With DFT-HSE06, we obtain for AuNb$_2$ (space group I4/mcm) (remark: doubtful: it includes the strain energy of another functional's geometry) an E$_f$ of 0.11 eV/atom. With r2SCAN+D3(BJ), we obtain for LaLi$_2$Se$_4$Y (space group P2/m) (remark: doubtful: it includes the strain energy of another functional's geometry) an E$_f$ of -1.98 eV/atom. Calculations on AgCuHgSe$_4$Si (space group I$\bar{4}$) with r2SCAN+D3(BJ)-ATM yield an E$_f$ of -0.32 eV/atom. With SOGGA11, we obtain for B19 IrMo (space group Pmma) an E$_f$ of -0.36 eV/atom. Calculations on ordered Hf$_{0.5}$Ti$_{0.5}$Te$_3$ (space group Pm) with r2SCAN+rVV10 yield an E$_f$ of -0.66 eV/atom. Calculations on ZnGa2O4 (space group Imma) with DFT (LDA) (remark: doubtful: it includes the strain energy of another functional's geometry) yield an E$_f$ of -2.09 eV/atom. With DFT (LDA), we obtain for Ga$_7$NP$_3$Sb$_3$ (space group R3m) (remark: doubtful: it includes the strain energy of another functional's geometry) an E$_f$ of -0.12 eV/atom. Calculations on Al$_3$As$_4$B (space group R3m) with r2SCAN+rVV10 yield an E$_f$ of -0.31 eV/atom. With OFR2, we obtain for Au$_2$Se$_3$Si (space group Cc) an E$_f$ of -0.16 eV/atom. With DFT (LDA), we obtain for Ti2GaAl (space group Fm-3m) an E$_f$ of -0.32 eV/atom. Calculations on ordered Cd$_{0.25}$Zn$_{0.75}$S$_{0.25}$Se$_{0.75}$ (space group Cm) with DFT-PBEsol yield an E$_f$ of -0.67 eV/atom. Calculations on ordered BaMgSe$_{0.5}$S$_{1.5}$ (space group Pmm2) with r2SCAN+D3(BJ) yield an E$_f$ of -2.09 eV/atom. With MS-B86bl, we obtain for GaLiPtTi (space group F$\bar{4}$3m) an E$_f$ of -0.85 eV/atom. Calculations on IrMg$_3$Sc$_4$ (space group P4/mmm) with vdW-DF-cx (remark: doubtful: it includes the strain energy of another functional's geometry) yield an E$_f$ of -0.28 eV/atom. Calculations on InLaZn$_4$ (space group Cmmm) with r2SCAN+SOC yield an E$_f$ of -0.36 eV/atom. With TPSS, we obtain for cadmium nitride (space group R$\bar{3}$c) (remark: doubtful: it includes the strain energy of another functional's geometry) an E$_f$ of 0.55 eV/atom. When Cd3N2 (Sc2O3 type, Ia-3) is measured, the formation enthalpy is 38.6 kcal/mol (298 K). Calculations on ordered Mg$_{0.75}$Cd$_{0.25}$O (space group P3m1) with rMS-RPBEl yield an E$_f$ of -2.06 eV/atom. Calculations on Au$_3$BaSi (space group I4mm) with r2SCAN+D4 (remark: doubtful: it includes the strain energy of another functional's geometry) yield an E$_f$ of -0.58 eV/atom. With PET-MAD-S 1.6 (machine-learned potential), we obtain for ordered Ti$_2$Mg$_{0.75}$Cd$_{0.25}$ (space group C2/m) an E$_f$ of -0.01 eV/atom. With DFT-HSE06, we obtain for B$_3$Ga$_2$P$_5$ (space group Imm2) (remark: doubtful: it includes the strain energy of another functional's geometry) an E$_f$ of -0.32 eV/atom. Calculations on CrGa$_2$Se$_4$ (space group P$\bar{3}$m1) with TM (remark: doubtful: it includes the strain energy of another functional's geometry) yield an E$_f$ of -0.51 eV/atom. With rMS-RPBEl, we obtain for AsSbOS2 (space group P4/nmm) (remark: doubtful: it includes the strain energy of another functional's geometry) an E$_f$ of -0.16 eV/atom. Calculations on CuLiO$_4$Sr$_2$ (space group P4/mmm) with SevenNet-0 (machine-learned potential) yield an E$_f$ of -1.96 eV/atom. Calculations on AuNa$_2$O$_4$P (space group I$\bar{4}$2m) with DFT-PBEsol yield an E$_f$ of -1.66 eV/atom. Calculations on chalcopyrite copper gallium sulfide with BEEF-vdW yield an E$_f$ of -0.64 eV/atom. Calculations on ordered In$_{0.6}$Al$_{0.4}$As$_{0.2}$Sb$_{0.8}$ (space group R3m) with vdW-DF3-opt1 (remark: doubtful: it includes the strain energy of another functional's geometry) yield an E$_f$ of -0.14 eV/atom. Calculations on HfSiTa (space group Fmmm) with DFT-HSE06 (remark: doubtful: it includes the strain energy of another functional's geometry) yield an E$_f$ of -0.73 eV/atom. With DFT-PBEsol, we obtain for LiSn (space group P2/m) an E$_f$ of -0.38 eV/atom. In experiments on LiSn (ζ), the formation enthalpy is -70.2 kJ/mol. With DFT-r2SCAN, we obtain for MgTe$_6$Zn$_5$ (space group Pmm2) an E$_f$ of -0.64 eV/atom. With optB88-vdW, we obtain for Na2Cd2SSe2 (space group C2/m) an E$_f$ of -0.91 eV/atom. Calculations on Ag$_2$In$_2$LaMg (space group P$\bar{3}$m1) with DFT-HSE06 yield an E$_f$ of -0.37 eV/atom. Calculations on ordered Ba$_{0.5}$Ca$_{0.5}$Te (space group P4/mmm) with PET-OMAD-S (machine-learned potential) yield an E$_f$ of -1.63 eV/atom.